First-principles data

| compound | symmetry | method | result |
|---|---|---|---|
| In4TiHf5 | P4/mmm | r²SCAN | interband ε2 at 0.5 eV 72; interband ε2 at 0.75 eV 30; interband ε2 at 1 eV 20; interband ε2 at 1.25 eV 22; interband ε2 at 1.5 eV 23; interband ε2 at 2 eV 17 |
| In2CaSb2 | R-3m | r2SCAN+rVV10 | interband ε2 at 0.5 eV 0.02; interband ε2 at 0.75 eV 0.30; interband ε2 at 1 eV 1.6; interband ε2 at 1.25 eV 2.4; interband ε2 at 1.5 eV 4.6; interband ε2 at 2 eV 9.9 |
| RhRu2Y4 | R-3m | r²SCAN | interband ε2 at 3 eV 12; interband ε2 at 5 eV 10 |
| BaCu5In2 | Immm | r²SCAN | interband ε2 at 0.5 eV 75; interband ε2 at 0.75 eV 59; interband ε2 at 1 eV 41; interband ε2 at 1.25 eV 33; interband ε2 at 1.5 eV 25; interband ε2 at 2 eV 12 |